Simulation summary

| Compound | Space group | Method | Bulk modulus B_0 [GPa] |
|---|---|---|---|
| Zr2NiAs2 | P63/mmc | DFT (r2SCAN) | 147 |
| monoclinic MnInO(AsO4) | C2/c, no. 15 | DFT (r2SCAN) | 136 |